When the reaction Mo(CO)6 → Mo(CO)5* + CO at a full inhibitor layer of 1,2,4-triazole (bound by triazole + NH2* → C2H2N3* + NH3; 3.4 per nm²) on amorphous Si3N4 with 4.3 NH2 and 4.3 NH per nm² (1.16 nm² cell) is calculated with HSE06-D3(BJ)//r2SCAN+rVV10 (remark: not checked against measurements; its edge-sharing tetrahedra may be unusually reactive; one patch of a glass that a learned potential made; the slab has a lower form), the transition-state energy (relative to the separated reactants) is 1.08 eV, the activation barrier (from the adsorbed state) is 1.76 eV, the shift of the transition-state energy by the inhibitor (inhibited less uninhibited surface, each at its best site) is 0.60 eV, the reaction energy (from the separated reactants to the adsorbed products) is 0.80 eV and the reaction energy (from the separated reactants to the separated products) is 0.96 eV.

When the reaction [C5H15N2Si]* + Ru(tmm)(CO)3 → [C5H15N2Si]Ru(tmm)(CO)2* + CO (Ru(tmm)(CO)3 = tricarbonyl(trimethylenemethane)ruthenium) at a full inhibitor layer of tris(dimethylamino)(methyl)silane (bound by SiMe(NMe2)3 + H* → SiC5H15N2* + C2H7N; 1.4 per nm²), less one molecule per cell, on a-SiO2 (4.1 OH/nm²) (1.45 nm² cell) is calculated with HSE06-D3(BJ)//r2SCAN+rVV10 (remark: not checked against measurements; an unconfirmed saddle; one patch of a glass that a learned potential made; the slab has a lower form), the transition-state energy (relative to the separated reactants) is 1.86 eV and the activation barrier (from the adsorbed state) is 2.71 eV.

We ran r2SCAN+rVV10 on the reaction [C2H5O]* + Hf(OtBu)4 → OtBu* + [C2H5O]Hf(OtBu)3 (Hf(OtBu)4 = tetrakis(tert-butoxo)hafnium) at a full inhibitor layer of ethanol (bound by EtOH → C2H5O* + ½ H2; 6.7 per nm²) on bare W(110) surface (1.48 nm² cell) (remark: not checked against measurements; from a constrained structure, not a true saddle) and found that its transition-state energy (relative to the separated reactants) is 4.56 eV and its activation barrier (from the adsorbed state) is 5.35 eV.

We ran rev-vdW-DF2//r2SCAN+rVV10 on the reaction [C7H5O]* + HfCp(NMe2)3 → NMe2* + [C7H5O]Hf(C5H5)(NMe2)2* (HfCp(NMe2)3 = (cyclopentadienyl)tris(dimethylamido)hafnium) at a full inhibitor layer of benzaldehyde (bound by benzaldehyde → C7H5O* + ½ H2; 2.5 per nm²) on bare Ru(0001) surface (1.57 nm² cell) (remark: not checked against measurements; a higher saddle may lie on the way; a surface atom is drawn up, over an unknown barrier; from a constrained structure, not a true saddle) and found that its transition-state energy (relative to the separated reactants) is 1.50 eV and its activation barrier (from the adsorbed state) is 2.36 eV.

We ran optB88-vdW//r2SCAN+rVV10 on the reaction RuO4 → RuO3* + O* at a full inhibitor layer of butanethiol (bound by BuSH → C4H9S* + ½ H2; 5.6 per nm²) on clean TiN(100) surface (1.78 nm² cell) (remark: not checked against measurements; a surface atom is drawn up, over an unknown barrier; from a constrained structure, not a true saddle; other bonds change too; the inhibitors move aside, over an unknown barrier; the reference layer relaxed to a lower form; the top may be a constrained point on the way into the layer) and found that its transition-state energy (relative to the separated reactants) is 0.85 eV and its shift of the transition-state energy by the inhibitor (inhibited less uninhibited surface, each at its best site) is 6.92 eV.

When the reaction [C5H7O2]* + Ru(EtCp)2 → EtCp* + [C5H7O2]Ru(EtCp)* (Ru(EtCp)2 = bis(ethylcyclopentadienyl)ruthenium) at a full inhibitor layer of acetylacetone (enol) (bound by Hacac + OH* → C5H7O2* + H2O; 3.6 per nm²), less one molecule per cell, on amorphous Al2O3 with 7.2 OH per nm² (1.11 nm² cell) is calculated with HSE06-D3(BJ)//r2SCAN+rVV10 (remark: not checked against measurements; from a constrained structure, not a true saddle; one patch of a glass that a learned potential made; the slab has a lower form), the transition-state energy (relative to the separated reactants) is 5.71 eV and the activation barrier (from the adsorbed state) is 6.48 eV.

When the reaction [O]* + MoCp2H2 → H* + [O]MoH(C5H5)2 (MoCp2H2 = bis(cyclopentadienyl)dihydridomolybdenum) at a full inhibitor layer of acetic acid (bound by AcOH → C2H3O* + O* + ½ H2; 3.9 per nm²), less one molecule per cell, on bare Mo(110) surface (1.54 nm² cell) is calculated with r2SCAN+rVV10 (remark: not checked against measurements; a spectator ligand has slipped on or left its metal; from a constrained structure, not a true saddle), the transition-state energy (relative to the separated reactants) is -0.88 eV and the activation barrier (from the adsorbed state) is 0.31 eV.